- surface reaction Rh(CH₂CHCH₂)(CO)₂* + O* ⟶ Rh(CH₂CHCH₂)(CO)* + CO₂* on the Rh(211) slab: RPBE//rev-vdW-DF2 (remark: this method puts whole depositions too far uphill) ΔE_rxn (species adsorbed separately) 0.57 eV
- a vacancy of O at the 180° domain wall on (100) in polar orthorhombic (Pca21) Hf0.5Zr0.5O2, with the tetragonal pattern reversed and the polar layers in register, cations ordered in planes that alternate along c, charge 0, defect at (0.25, 0.75, 0.25) of the non-polar parent's cell, 3-fold O site, one defect per 51 Å² of wall: r2SCAN+rVV10 (remark: not checked against measurements; the two domains differ here, though by symmetry they shouldn't) unsigned energy difference of the defect between the two domains 0.055 eV
- amorphous In-Ga-Zn-O (In:Ga:Zn = 2:1:2), O atom (bonded to 1 In and 2 Zn; 3.97 Å from the defect) at an O vacancy holding one H (charge +1; as H on metal; the missing O was bonded to 1 In, 1 Ga and 1 Zn; nearest metals Ga at 1.6 Å, Zn at 2.0 Å, In at 2.4 Å, Zn at 3.5 Å and Zn at 3.7 Å): DFT (r2SCAN) (remark: such values missed their lab check; a learned potential made the glass) electric quadrupole coupling constant C_Q of the O-17 nucleus 4.06 MHz, asymmetry parameter η of the electric field gradient tensor 0.67
- α-cristobalite SiO2(101) with 4.9 single silanols per nm², etch step (*O)3ZrF + HCl(g) → (*O)2ZrClF···*OH (HCl adding across the Zr-O back bond; Zr in place of the reacting Si atom), 1.63 nm² cell: r2SCAN+rVV10 (remark: charges from the smooth valence density) Bader charge of the reacting Zr atom at the transition state 2.67 e, Bader charge of the reacting O atom at the transition state -1.46 e, Bader charge of the reacting Cl atom at the transition state -0.49 e, Bader charge of the reacting H atom at the transition state 0.46 e
- bare (001) surface of monoclinic HfO₂, etch step CF3I(g) → CF3 (on 1 O) + I (on 2 Hf) (CF3I breaking its C-I bond), 1.06 nm² slab cell: transition-state theory on rev-vdW-DF2//r2SCAN+rVV10 (remark: not checked against measurements; the surface is metastable, as it has a lower form) log10 of the rate of passing over the activation barrier in s⁻¹ per available site, gas reactant at 1 Torr, 25 °C -16.6, log10 of the rate of passing over the activation barrier in s⁻¹ per available site, gas reactant at 1 Torr, 250 °C -9.1, log10 of the rate of passing over the activation barrier in s⁻¹ per available site, gas reactant at 1 Torr, 600 °C -4.9, log10 k_ads→TS (s⁻¹) at 25 °C, adsorbed state as reactant -14.0, log10 k_ads→TS (s⁻¹) at 250 °C, adsorbed state as reactant -2.7, log10 k_ads→TS (s⁻¹) at 600 °C, adsorbed state as reactant 3.3
- polar orthorhombic (Pca21) Hf0.5Zr0.5O2 with Sc on 6.25% of the cation sites and compensating vacancies on 1.56% of the O sites, clamped to the polar phase's (001) plane at -3% biaxial strain, in its own lowest orientation, one quasi-random Hf15Zr15Sc2O63 cell: DFT (PBEsol) (remark: not checked against measurements) computed Eg (counting any defect levels) 3.52 eV
- 2H-MoSe₂, Br on the Se site: r2SCAN+rVV10 with HSE06 band edges (remark: this method missed its lab check) highest stable charge state 1 e
- unsupported 6-cation-layer ZrO₂ (110) slab cleaved from the tetragonal P42/nmc phase, reference cell for hkl: 3.6 × 3.6 × 5.2 Å, adsorbate loading per face: 2 HCl per 26 Å²: r2SCAN on r2SCAN+rVV10 geometries (remark: not checked against measurements) bulk energy of the parent phase with respect to monoclinic P21/c bulk 79.8 meV per cation